First-principles data

Task: estimate the r²SCAN result for hydrogen interstitial close to the amorphous La₂O₃/amorphous SiO₂ interface (3.5 Å deep in the amorphous SiO₂ measured from interface #2, number of bonds: 1 to O for charge +1 e, 1 to Si for charge -1 e) (remark: one site in one model; a metastable level in HSE06; not converged with the cell's size; its depth differs with its charge; the same calculation in HSE06 missed its lab check).
Answer: (0/-1) charge transition level above the a-La₂O₃ VBM 0.33 eV

Task: estimate the HSE result for O vacancy decorated with 2 H atoms near the amorphous La₂O₃/amorphous HfO₂ interface (depth in a-HfO₂ = 0.5 Å, relative to interface 1) (remark: one site in one model; the glass itself may hold the carrier; this method missed its lab check).
Answer: (0/-2) charge transition level above the a-La₂O₃ VBM 4.27 eV